According to BEEF-vdW, Zn substituting for Ga in Zr4GaC2P in P-6m2 (1 in 4) has a density of states within about 0.4 eV of the Fermi energy of 0.476 states/eV per atom. According to r2SCAN, the (100) surface of GaAlN2 in Pca21 (5.4 Å film) has a surface energy σ of 2.0 J/m2. According to TM, the (010) Ga surface in Cmcm, no. 63 (4.0-Å-thick slab) (remark: doubtful) has a density of states within about 0.2 eV of the Fermi energy of 0.663 states/eV per atom. According to r2SCAN, the (112̄0) Pd₃Co₅ surface in P3m1, no. 156 (5.2-Å-thick slab) has a net spin moment of 1.3 μ_B/atom. At the r2SCAN level, CoFe₃Mn₂Sc₂C₂ in Fmmm, no. 69 (remark: doubtful) shows a theoretical band gap E_g of 0.0 eV. According to PBEsol, L12-ordered CuAu₃ has a density of states within about 0.4 eV of the Fermi energy of 0.270 states/eV per atom. At the PET-OMat-S (machine-learned potential) level, the (111) L12 Al₃Ti surface in Pm3̄m, no. 221 (6.8-Å-thick slab) shows a surface energy σ of 1.1 J/m2. At the PBEsol level, Ga₂InAl₅Sb₄As₄ in P1, no. 1 shows an E_f of -0.1 eV per atom. According to HSE06, a neutral H interstitial in Y3AgIn5 in P31m (27-atom cell, from the pure elements) (remark: doubtful: it includes the strain energy of another functional's geometry) has a defect formation enthalpy ΔH_f of 0.0 eV. At the HSE06 level, the (100) Cu₂CaGeS₄ surface in I4̄2m, no. 121 (5.8-Å-thick slab) shows a CBM depth below vacuum of 3.4 eV. According to r2SCAN, the neutral gallium vacancy (site 3 of 3) in Ga₃AuNi₄ in P4/mmm, no. 123 (32-atom supercell, referenced to the pure elements) has a defect formation enthalpy ΔH_f of 1.5 eV. According to rVV10, a neutral tin-on-titanium antisite defect in SnTi₂ZrSe₈ in C2/m, no. 12 (36-atom supercell, referenced to the pure elements) has a defect formation enthalpy ΔH_f of 2.5 eV.